## wurtz-stannite Cu$_{2}$CdSiSe$_{4}$, under +4.5% shear between [100] and [001]
hybrid DFT (HSE06) results
mean distance to the nearest neighbour: 2.370 Å
shortest distance from Cu to its first shell of neighbours: 2.422 Å
longest distance from Cu to its first shell of neighbours: 2.477 Å

## Ni$_{2}$AuSi (#123), cell parameters taken from Ni$_{2}$AuGa
DFT (r2SCAN) results
mean distance to the nearest neighbour: 2.609 Å
mean distance from the Si site to its 12 nearest neighbours: 2.636 Å

## Co$_{2}$RhAl$_{3}$ (#65), cell parameters taken from Ru$_{2}$RhAl$_{3}$
DFT (r2SCAN) results
mean distance to the nearest neighbour: 2.541 Å
mean distance from the Co site to its 8 nearest neighbours: 2.568 Å

## Ir5LiAl4 (P4/mmm), on the lattice of Ir5ZnAl4
DFT (r2SCAN) results
mean distance to the nearest neighbour: 2.563 Å
mean distance from the Li site to its 14 nearest neighbours: 2.724 Å

## CuScSn (#186), cell parameters taken from CuTiSn
DFT (r2SCAN) results
mean distance to the nearest neighbour: 2.636 Å
mean distance from the Sc site to its 14 nearest neighbours: 2.967 Å

## Cs$_{2}$ZnGeTe$_{4}$ (#121), cell parameters taken from Cs$_{2}$ZnSnTe$_{4}$
hybrid DFT (HSE06) results
mean distance to the nearest neighbour: 2.902 Å
mean distance from the Ge site to its 4 nearest neighbours: 2.616 Å

## Li$_{3}$Cu (#25)
DFT (r2SCAN) results
remark: doubtful: two programs disagree under PBEsol
mean distance to the nearest neighbour: 2.647 Å
mean distance from the Li site to its 12 nearest neighbours: 2.778 Å

## Mg$_{2}$CdZn$_{2}$Se$_{5}$ (#160), (0001) in-plane biaxial strain of +1.5%, no out-of-plane cell relaxation
DFT (r2SCAN) results
mean distance to the nearest neighbour: 2.536 Å
shortest distance from Se to its first shell of neighbours: 2.463 Å
longest distance from Se to its first shell of neighbours: 2.662 Å

## TiIrCu (#107), cell parameters taken from TiNiCu
DFT (r2SCAN) results
mean distance to the nearest neighbour: 2.547 Å
mean distance from the Ir site to its 10 nearest neighbours: 2.571 Å

## KGaO$_{2}$ (#33), cell parameters taken from KAlO$_{2}$
DFT (r2SCAN) results
mean distance to the nearest neighbour: 1.996 Å
mean distance from the Ga site to its 4 nearest neighbours: 1.826 Å

## Na$_{2}$SrGeI$_{6}$ (#146), cell parameters taken from Na$_{2}$SrSnI$_{6}$
DFT (r2SCAN) results
mean distance to the nearest neighbour: 3.122 Å
mean distance from the Ge site to its 6 nearest neighbours: 3.068 Å

## ZnAlAsS (#160), (0001) in-plane biaxial strain of -3.6%, no out-of-plane cell relaxation
DFT (r2SCAN) results
mean distance to the nearest neighbour: 2.311 Å
shortest distance from S to its first shell of neighbours: 2.276 Å
longest distance from S to its first shell of neighbours: 2.343 Å

## A15 V$_{3}$Si (#223), +1.6% axial strain along [111] at fixed cross-section
DFT (r2SCAN) results
mean distance to the nearest neighbour: 2.421 Å
shortest distance from Si to its first shell of neighbours: 2.629 Å
longest distance from Si to its first shell of neighbours: 2.630 Å

## Si6GeC5 (P31m), +4.5% shear strain between [1-100] and [0001]
hybrid DFT (HSE06) results
mean distance to the nearest neighbour: 1.926 Å
shortest distance from Si to its first shell of neighbours: 1.861 Å
longest distance from Si to its first shell of neighbours: 1.974 Å

## ZrAgPdAl (I-4m2), on the lattice of ZrRhPdAl
DFT (r2SCAN) results
mean distance to the nearest neighbour: 2.778 Å
mean distance from the Ag site to its 12 nearest neighbours: 2.836 Å

## TiVNi (I4mm), on the lattice of TiNbNi
DFT (r2SCAN) results
mean distance to the nearest neighbour: 2.585 Å
mean distance from the V site to its 14 nearest neighbours: 2.869 Å

## NiSn (#194), cell parameters taken from PtSn
DFT (r2SCAN) results
mean distance to the nearest neighbour: 2.746 Å
mean distance from the Ni site to its 8 nearest neighbours: 2.750 Å

## Mg3Hg2Se5 (R3m), on the lattice of Cd3Hg2Se5
DFT (r2SCAN) results
mean distance to the nearest neighbour: 2.648 Å
mean distance from the Mg site to its 4 nearest neighbours: 2.639 Å

## chalcopyrite AgTlSe$_{2}$, (100) in-plane biaxial strain of -2.25%, no out-of-plane cell relaxation
DFT (r2SCAN) results
mean distance to the nearest neighbour: 2.613 Å
shortest distance from Se to its first shell of neighbours: 2.595 Å
longest distance from Se to its first shell of neighbours: 2.661 Å

## TiCu$_{2}$ (#191), cell parameters taken from TiAg$_{2}$
DFT (r2SCAN) results
mean distance to the nearest neighbour: 2.696 Å
mean distance from the Cu site to its 11 nearest neighbours: 2.869 Å

## Pb6S3SeTe2 (C2/m), +5.4% shear strain between [010] and [100]
hybrid DFT (HSE06) results
mean distance to the nearest neighbour: 2.970 Å
shortest distance from Te to its first shell of neighbours: 3.139 Å
longest distance from Te to its first shell of neighbours: 3.312 Å

## NiRh$_{2}$Ga$_{3}$ (#123), cell parameters taken from IrRh$_{2}$Ga$_{3}$
DFT (r2SCAN) results
mean distance to the nearest neighbour: 2.591 Å
mean distance from the Ni site to its 8 nearest neighbours: 2.550 Å

## SrSi (#166), cell parameters taken from SrAl
DFT (r2SCAN) results
mean distance to the nearest neighbour: 2.969 Å
mean distance from the Si site to its 3 nearest neighbours: 2.601 Å

## LuSc$_{3}$O$_{6}$ (#146), cell parameters taken from LaSc$_{3}$O$_{6}$
DFT (r2SCAN) results
mean distance to the nearest neighbour: 2.117 Å
mean distance from the Lu site to its 3 nearest neighbours: 2.202 Å

## GeTiO4 (Cc), on the lattice of GeSiO4
DFT (r2SCAN) results
mean distance to the nearest neighbour: 1.743 Å
mean distance from the Ti site to its 4 nearest neighbours: 1.802 Å

## Hf$_{2}$PTe$_{2}$ (#166), cell parameters taken from Hf$_{2}$PSe$_{2}$
r2SCAN+D3(BJ) results
mean distance to the nearest neighbour: 2.659 Å
mean distance from the Te site to its 3 nearest neighbours: 2.820 Å

## HfZrO$_{4}$ (#115), under +4.5% shear between [001] and [110]
DFT (r2SCAN) results
mean distance to the nearest neighbour: 2.058 Å
shortest distance from Zr to its first shell of neighbours: 2.065 Å
longest distance from Zr to its first shell of neighbours: 2.071 Å

## Zr$_{3}$IrAu$_{2}$Zn$_{3}$ (#189), cell parameters taken from Zr$_{3}$IrNi$_{2}$Zn$_{3}$
DFT (r2SCAN) results
mean distance to the nearest neighbour: 2.604 Å
mean distance from the Au site to its 9 nearest neighbours: 2.702 Å

## RbCdSbBr3Cl3 (P1), +1.6% uniaxial deformation along [100], cell otherwise fixed
DFT (r2SCAN) results
mean distance to the nearest neighbour: 2.774 Å
shortest distance from Sb to its first shell of neighbours: 2.674 Å
longest distance from Sb to its first shell of neighbours: 2.835 Å

## MgZrRu4 (F-43m), +3% biaxial strain in the (001) plane, other dimensions held
DFT (r2SCAN) results
mean distance to the nearest neighbour: 2.742 Å
shortest distance from Mg to its first shell of neighbours: 3.023 Å
longest distance from Mg to its first shell of neighbours: 3.209 Å

## NaCdAsO$_{4}$ (#82), cell parameters taken from NaZnAsO$_{4}$
DFT (r2SCAN) results
mean distance to the nearest neighbour: 1.851 Å
mean distance from the Cd site to its 4 nearest neighbours: 2.146 Å

## YGaAl$_{2}$N$_{4}$ (#25), +3.6% axial strain along [010] at fixed cross-section
DFT (r2SCAN) results
mean distance to the nearest neighbour: 1.981 Å
shortest distance from Al to its first shell of neighbours: 1.921 Å
longest distance from Al to its first shell of neighbours: 2.007 Å